Computed values

Q: What does optB88-vdW//rev-vdW-DF2 give for the reaction Ru(PhEt)(chd)* → Ru(chd)* + PhEt* on Ru(0001) precovered with 3.8 NH per nm² (1.59 nm² cell, PhEt: ethylbenzene, chd: 1,3-cyclohexadiene) (remark: the same calculation in rev-vdW-DF2 missed its lab check on clean surfaces' barriers; any barrier to entering the layer is left out)?
A: The TS energy vs. gas-phase reactant is -0.11 eV.

Q: What does r2SCAN+rVV10//rev-vdW-DF2 give for HCOOH(ads) → CHOH(ads) + O(ads) on Mo(110) at a PF$_3$ precoverage of 3.6 nm⁻² (1.12 nm² cell) (remark: the same calculation in rev-vdW-DF2 missed its lab check on clean surfaces' barriers; any barrier to entering the layer is left out)?
A: The TS energy vs. gas-phase reactant is -1.67 eV.

Task: estimate the r2SCAN+rVV10//rev-vdW-DF2 result for N$_2$H$_4$(ads) → NH$_2$NH(ads) + H(ads) on Ir(211) at a CH$_2$CHCH$_2$ precoverage of 1.8 nm⁻² (1.09 nm² cell) (remark: the same calculation in rev-vdW-DF2 missed its lab check on clean surfaces' barriers; any barrier to entering the layer is left out).
Answer: TS energy vs. gas-phase reactant -1.22 eV

Task: estimate the optB88-vdW//rev-vdW-DF2 result for the reaction Rh(acac)(cod)* → Rh(cyclo[CH2CH2CHCHCH2CHCHCH])(acac)* + H* on Rh(111) precovered with 5.7 CO per nm² (1.57 nm² cell, acac: acetylacetonate, cod: 1,5-cyclooctadiene) (remark: the same calculation in rev-vdW-DF2 missed its lab check on clean surfaces' barriers; any barrier to entering the layer is left out).
Answer: TS energy vs. gas-phase reactant -2.22 eV